Computed values

Task: estimate the LAK on r2SCAN geometries result for an In atom (neighbours O at 2.08, 2.16 and 2.25 Å; nearest metal Ga at 3.14 Å; 3.79 Å from the defect) with the most spin in its sphere at an O vacancy holding one H (charge 0; as H on metal; the missing O was bonded to 2 In, 1 Ga and 1 Zn; nearest metals Ga at 1.8 Å, Zn at 2.0 Å, In at 2.3 Å, In at 3.6 Å and In at 3.7 Å) in amorphous InGaZnO4 generated with a cooling rate of 270 K/ps (remark: a learned potential made the glass; this form is never the stable one in HSE06).
Answer: Ns↑ − Ns↓ in the atom's PAW sphere 0.204 electrons, np↑ − np↓ within the atomic PAW sphere 0.065 electrons and nd↑ − nd↓ in the atom's PAW sphere 0.000 electrons